When the intermediate in the aqueous oxidation of the In-P bond of InCl2(H2O)-PH2 (a cluster model of InP) by Br2 (3 further explicit waters, etchant at 1 mol/L, multistep oxidation; at this point: with the bond whole and no new group other than water on the metal after the oxidant has split) is calculated with B3LYP-D4/C-PCM, the r(In–P_leaving) is 2.774 Å.
When the third transition state in the aqueous cleavage of the In-P bond of In(OH)2(H2O)-PH2 (a cluster model of InP) by H2SO4 (3 further explicit waters, etchant at 1 mol/L, its parts already together, a path on which the metal first binds the new group; at this point: In-P breaks) is calculated with B3LYP-D4/C-PCM, the r(In–P_leaving) is 3.689 Å and the unsigned wavenumber of the imaginary mode is 53 cm-1.
When the second transition state in the aqueous cleavage of the In-P bond of In(OH)2(H2O)-PH2 (a cluster model of InP) by acetic acid (3 further explicit waters, etchant at 1 mol/L, a path on which the metal first binds the new group; at this point: 3 H transfers) is calculated with B3LYP-D4/C-PCM, the r(In–P_leaving) is 2.523 Å and the unsigned wavenumber of the imaginary mode is 1156 cm-1.
When the 1st intermediate of aq. In-P cleavage by HBr (InCl₂(H₂O)-PH₂, cluster model for InP) (3 further explicit waters, etchant at 1 mol/L, its parts already together, a path on which the metal first binds the new group; at this point: with the bond whole and a new group other than water on the metal) is calculated with B3LYP-D4/C-PCM, the r(In–P_leaving) is 2.517 Å, the new-bond length d(In–Br) is 2.591 Å and the entering group–reaction centre–leaving group bond angle is 120 degrees.
We ran B3LYP-D4/C-PCM on the intermediate in the aqueous cleavage of the In-P bond of In(OH)2(H2O)-PH2 (a cluster model of InP) by water (1 further explicit water, in pure water, hydrolysis; at this point: with the bond whole and no new group other than water on the metal) and found that its r(In–P_leaving) is 2.787 Å.
We ran B3LYP-D4/C-PCM on the third transition state in the aqueous cleavage of the In-P bond of In(OH)2(H2O)-PH2 (a cluster model of InP) by acetic acid (3 further explicit waters, etchant at 1 mol/L, a path on which the metal first binds the new group; at this point: In-O breaks) and found that its r(In–P_leaving) is 2.696 Å and its unsigned wavenumber of the imaginary mode is 30 cm-1.
When the second transition state in the aqueous oxidation of the In-P bond of InCl2(H2O)-PH2 (a cluster model of InP) by Br2 (3 further explicit waters, etchant at 1 mol/L, multistep oxidation; at this point: In-P breaks) is calculated with B3LYP-D4/C-PCM (remark: the vibrations don't confirm a saddle), the r(In–P_leaving) is 3.486 Å and the unsigned wavenumber of the imaginary mode is 24 cm-1.
When the first transition state in the aqueous cleavage of the In-P bond of InCl2(H2O)-PH2 (a cluster model of InP) by acid hydrolysis with H3O⁺ (3 further explicit waters, etchant at 1 mol/L, hydrolysis; at this point: H transfer) is calculated with B3LYP-D4/C-PCM, the r(In–P_leaving) is 2.523 Å and the unsigned wavenumber of the imaginary mode is 1056 cm-1.
We ran B3LYP-D4/C-PCM on the first transition state (TS1) in the aqueous reaction of H2O with InCl₂(H₂O)-PH₂ (InP model cluster, In-P bond cleavage) (3 further explicit waters, in pure water, hydrolysis; at this point: H transfer) and found that its r(In–P_leaving) is 2.532 Å and its unsigned wavenumber of the imaginary mode is 994 cm-1.
We ran B3LYP-D4/C-PCM on the first transition state in the aqueous cleavage of the In-P bond of In(OH)2(H2O)-PH2 (a cluster model of InP) by HF (no further explicit waters, etchant at 1 mol/L, a path on which the metal first binds the new group; at this point: 2 H transfers) and found that its r(In–P_leaving) is 2.524 Å and its unsigned wavenumber of the imaginary mode is 736 cm-1.
When the first transition state in the aqueous oxidation of the In-P bond of In(OH)2(H2O)-PH2 (a cluster model of InP) by Cl2 (3 further explicit waters, etchant at 1 mol/L, multistep oxidation; at this point: P-Cl forms and Cl-Cl breaks) is calculated with B3LYP-D4/C-PCM, the r(In–P_leaving) is 2.505 Å and the unsigned wavenumber of the imaginary mode is 45 cm-1.